DFT results

[r2SCAN+rVV10] RbK2Au3Sb2 (space group #166), 121Sb Mössbauer parameters: isomer shift against InSb (Sb) = 0.78 mm/s, quadrupole coupling (Sb) = -1.40 mm/s, field gradient Vzz (Sb) = 3.19 ×10²¹ V/m², field gradient's asymmetry (Sb) = 0.00
[DFT (r2SCAN)] Ag2ZnSbS4 (space group I-4), 121Sb Mössbauer spectrum: isomer shift against InSb (Sb) = -4.76 mm/s, quadrupole coupling (Sb) = 0.51 mm/s, field gradient Vzz (Sb) = -1.16 ×10²¹ V/m², field gradient's asymmetry (Sb) = 0.00